Calculated properties

1. freestanding (001)-oriented HfO2 thin film 12 cation layers thick, cut from the ferroelectric orthorhombic Pca2_1 phase, 1 O²⁻ relocated to the positive face from the negative face for every 52 Å², 1 by 2 surface cell, polar direction parallel to c: r²SCAN+rVV10 (remark: not checked against measurements) polar displacement in the film's middle as a share of the bulk's (along the bulk's direction) 109 %, polar displacement of the cations relative to the anions in the film's middle (in-plane magnitude) 0.003 Å, polar displacement of the cations relative to the anions in the film's middle (toward the positive face) 0.312 Å